Computed values

At the rev-vdW-DF2 level, (CH3)3CNH2 adsorbed on N-terminated ε-TaN(10-11) shows a closest N(ads)–Ta(surf) contact of 2.29 Å, a C-C bond length of the adsorbed species of 1.53 Å and a d_C–N of the adsorbed species of 1.52 Å.